r²SCAN gives an Cl atom replacing Mo at the coincident-lattice interface between tetragonal MoSi2(110) and the (001) face of TiN (substituting for Mo 0.7 Å from the interface plane, one solute atom per 1.06 nm², matched at 6:12 surface cells, rotated by 1.7°, TiN strained by 2.7% and -3.8%) (remark: not checked against measurements; an idealized interface, with no sites tried inside the TiN; the solute relaxes over 1 Å off that site) an impurity segregation energy with respect to a substitutional lattice site in bulk MoSi2 (negative if bound) of -2.89 eV.

r²SCAN gives Zr on Hf's site next to Zr on Hf's site in monoclinic HfO2 [P21/c] (net spin 0 μB at charge 0 and 1 μB at charge -1) (remark: one charge would lose its carrier to a band; from an extrapolated curve; such values missed their lab check) a Franck–Condon energy EFC in final charge state -1, from the ground-state geometry of initial charge state 0 of 0.65 eV and a Huang–Rhys factor S for relaxation in charge state -1 from the geometry of charge state 0 of 16.